Computed values

r²SCAN+rVV10 run on SrAuVTe3 (space group P21/m) finished: quadrupole coupling size (V) = 2.01 MHz, highest NQR line (V) = 0.427 MHz
r²SCAN+rVV10 run on GaMo4Te8 (space group F-43m) finished: volume = 25 Å³ per atom